Simulation summary

* Si₈Ge₅CSn₂ (space group Pm): r2SCAN mean C NN distance 1.995 Å, mean Ge NN distance 2.397 Å